Computed values

We ran DFT-PBEsol on NiCoHfSi2 (I-4m2) and found that its density of states N(E) averaged over approximately EF ± 0.4 eV is 0.629 states/eV per atom, its near-EF spin polarization is 1.23 % and its highest spin magnetic moment among all atomic sites is 0.358 Bohr magnetons.
When pyrite PdSe2 is calculated with PW91, the density of states N(E) averaged over approximately EF ± 0.4 eV is 0.569 states/eV per atom.
When a P atom occupying a C lattice site (P_C) (site 3 of 4) in SnGe7C4 (P3m1) (8.33% P-doped) is calculated with DFT-PBEsol, the density of states N(E) averaged over approximately EF ± 0.4 eV is 0.158 states/eV per atom.
When Ir2WMoO8 (P-1) is calculated with DFT (LDA), the density of states N(E) averaged over approximately EF ± 0.4 eV is 0.457 states/eV per atom, the near-EF spin polarization is 17.00 % and the highest spin magnetic moment among all atomic sites is 0.499 Bohr magnetons.
When a neutral W vacancy in W2AlN (P63/mmc) (32-atom cell) is calculated with DFT (LDA), the density of states N(E) averaged over approximately EF ± 0.4 eV is 0.562 states/eV per atom.
We ran DFT-PBEsol on PdSbTe (P213) and found that its density of states N(E) averaged over approximately EF ± 0.4 eV is 0.440 states/eV per atom.
When a neutral Ni interstitial in Ni (I4/mmm) (under +1.5% of biaxial strain in the (001) plane, 27-atom cell) is calculated with DFT-PBE, the density of states N(E) averaged over approximately EF ± 0.4 eV is 1.532 states/eV per atom, the near-EF spin polarization is -62.77 %, the cell spin magnetic moment is 17.14 Bohr magnetons and the highest spin magnetic moment among all atomic sites is 0.679 Bohr magnetons.
We ran DFT-PBEsol on Pd2Al3 (C2/m) (under -1.5% of biaxial strain in the (11-20) plane) and found that its density of states N(E) averaged over approximately EF ± 0.4 eV is 0.248 states/eV per atom.
We ran DFT-PBEsol on an ultrathin sheet of TiSe2 and found that its density of states N(E) averaged over approximately EF ± 0.4 eV is 0.297 states/eV per atom.
When an As atom occupying a Se lattice site (As_Se) (site 1 of 3) in WNbSSe3 (P3m1) (1 out of 12) is calculated with PBE+D3(BJ), the density of states N(E) averaged over approximately EF ± 0.4 eV is 0.441 states/eV per atom.
When a neutral Nb-on-Si antisite (Nb_Si) (site 4 of 4) in NbTiSi4 (Amm2) (30-atom host supercell) is calculated with DFT-PBEsol, the density of states N(E) averaged over approximately EF ± 0.4 eV is 0.418 states/eV per atom.
We ran DFT-r2SCAN on Sn substituting for Nb in TiNbRu4Al2 (R-3m) (1 in 4) and found that its density of states N(E) averaged over approximately EF ± 0.4 eV is 0.450 states/eV per atom.
When Sb substituting for Sn (next to 1 S and 5 Se) in TiSn2SSe5 (Cm) (1 in 6) is calculated with rev-vdW-DF2, the density of states N(E) averaged over approximately EF ± 0.4 eV is 0.316 states/eV per atom.
When a Mn atom occupying a Ni lattice site (Mn_Ni) (site 4 of 4) in Ni4Pd2Pt3Fe3 (Pmm2) (25% Mn-doped) is calculated with DFT-r2SCAN, the density of states N(E) averaged over approximately EF ± 0.4 eV is 0.657 states/eV per atom, the near-EF spin polarization is -45.84 %, the cell spin magnetic moment is 17.89 Bohr magnetons and the highest spin magnetic moment among all atomic sites is 3.922 Bohr magnetons.
We ran PW91 on a Mo atom occupying a Ru lattice site (Mo_Ru) in Al4NiCoRu2 (R-3m) (1 out of 8) and found that its density of states N(E) averaged over approximately EF ± 0.4 eV is 0.381 states/eV per atom.
When a neutral Ta-on-Al antisite (site 1 of 6) in Ti2TaNbAl12 (Pmmm) (32-atom cell) is calculated with DFT-r2SCAN, the density of states N(E) averaged over approximately EF ± 0.4 eV is 0.297 states/eV per atom.